First-principles data

| Compound | System | Method | Remark | Forward barrier from the adsorbed state [eV] | Barrier height relative to the separated reactants [eV] | Reverse barrier height [eV] | Overall forward barrier (maximum energy rise between any two states in reaction order) [eV] |
|---|---|---|---|---|---|---|---|
| low-quartz SiO$_2$ (0001) surface covered with geminal silanols at 9.7 OH groups per nm² | etch step (*O)2SiCl2 + Cl2(g) → (*O)SiCl3 + *OCl (Cl2 breaking the Si-O back bond), 1.44 nm² surface cell | r2SCAN+rVV10 | this method missed its lab check on barriers; a lower path may exist | 2.63 | 2.32 | 0.26 | 2.63 |